Computed values

At the r2SCAN level, Ag2 F6 Ga1 Li1 (space group Fm-3m, cubic) shows an atomic volume of 12 Å3/atom.